Calculated properties

At the DFT-r2SCAN level, an O atom (bonded to 4 Zn; 3.88 Å from the defect) at two interstitial H from a split H2 (charge 0; as one H on metal and a hydroxyl; the metals nearest to either H are Zn at 1.6 Å, Zn at 2.4 Å, Zn at 2.5 Å, In at 2.6 Å and In at 2.7 Å) in amorphous InZnO_x (In/Zn = 1/5) (remark: such values missed their lab check; a learned potential made the glass; includes a lasting rearrangement of the glass) shows a quadrupole coupling C_Q of ¹⁷O of 2.22 MHz and a field-gradient asymmetry η of 0.47.